At the r2SCAN+rVV10//rev-vdW-DF2 level, the reaction SiF* + H* → HF* + Si* on Ru(0001) (remark: the same calculation in rev-vdW-DF2 missed its lab check) shows an activation barrier with respect to the separately adsorbed reactants of 2.61 eV. According to RPBE//rev-vdW-DF2, the reaction MoO2(acac)2* + O* → MoO2(CH3C(O)CC(CH3)O)(acac)* + OH* on Mo(110) (acac: acetylacetonate) has an activation barrier with respect to the separately adsorbed reactants of 1.25 eV. According to optB88-vdW//rev-vdW-DF2, the H₂O* + Cl* → HCl* + OH* step on the (211) surface of Rh (remark: the same calculation in rev-vdW-DF2 missed its lab check; freeing the products takes more than this barrier; a reactant or product has no intact minimum) has an activation barrier with respect to the separately adsorbed reactants of 1.21 eV. According to rev-vdW-DF2, the reaction Ir(cod)(Cp)* + H* → Ir(cod)* + CpH* on Ir(111) (cod: 1,5-cyclooctadiene) (remark: this method missed its lab check; the path may rise further; only an estimate, as no saddle converged) has an activation barrier with respect to the separately adsorbed reactants of 1.19 eV.